Formula  Space group  Case  observed  Functional  Result
NpSeO5  -  nanosheet  -  DFT (PBEsol)  a-axis length 4.235 Å; lattice constant b 9.563 Å; vertical distance between the top and bottom atoms 3.241 Å
PdAuSb2  -  thin (10-10)-oriented layer, about 15 Å thick, with arsenic in place of the outermost antimony  -  DFT (r2SCAN)  DOS near EF (about ±0.2 eV) 0.440 states/eV per atom
In3Ga2P5  C2  arsenic on the phosphorus site (AsP) (site 1 of 3), 1 of 15 replaced  -  hybrid DFT (HSE06)  energy of substitution 0.04 eV
Sr2CaBN3  P4/mmm  (110) slab, thickness t = 7.8 Å  -  GW (G₀W₀@r2SCAN)  computed smallest direct gap 2.410 eV
Ta4MoRuC2N4  Cm  -  -  PET-OMAD-S (machine-learned potential)  Hill shear modulus 77.28 GPa; VRH-averaged elastic modulus E 210.2 GPa; highest zone-center phonon frequency of the computed cell 714.6 1/cm; excess enthalpy over a mechanical mixture of Pm Ta2MoCN2 and Pm Ta2RuCN2 -1.075 meV atom⁻¹; Voigt-Reuss-Hill Poisson ratio ν_VRH 0.360; longitudinal acoustic velocity (polycrystalline average) 5.391 km s⁻¹
ruthenium oxide  P42/mnm  (100) slab, thickness t = 11.2 Å  RuO2 (P42/mnm): work function 4.8 eV  DFT-LDA  workfunction 6.02 eV
TiRuIrSn  I-4m2  neutral Ru-on-Sn antisite, 32-atom cell  -  hybrid DFT (HSE06)  DOS near EF (about ±0.4 eV) 0.221 states/eV per atom
SrCuBiS3  P21/m  (010) surface, 3.9 Å film  -  PBEsol+D3(BJ)  VBM depth below vacuum 4.51 eV
IrRh2Zn  I-4m2  (100) slab, thickness t = 7.6 Å  -  rVV10  workfunction 5.20 eV
Lu4Ru7Ge6  Im-3m  -  -  r2SCAN+SOC  DOS near EF (about ±0.4 eV) 0.714 states/eV per atom
LaAlWO6  P312  (11-20) slab, thickness t = 10.1 Å  -  r2SCAN+D3(BJ)  VBM depth below vacuum 7.26 eV
Be2SnGeAs4  I-4  gallium on the germanium site (GaGe), 1 of 4 replaced  -  r2SCAN+rVV10  energy of substitution -0.18 eV
CaAgZn4  F-43m  -  -  optPBE-vdW  DOS near EF (about ±0.4 eV) 0.405 states/eV per atom
MnPSe4  C2/m  -  -  rVV10  avg. interlayer spacing 5.901 Å
LiAgAl2S4  I-4  antimony on the sulfur site (SbS), 1 of 16 replaced  -  HSEsol  computed widest DOS gap near the Fermi level EF 1.361 eV; computed energy gap between occupied and unoccupied states 0.880 eV; net spin magnetisation per cell 1 μ_B; highest spin magnetic moment among all atomic sites 0.298 μ_B
zinc tantalate  Imm2  -  -  hybrid DFT (HSE06)  enthalpy of formation -2.60 eV per atom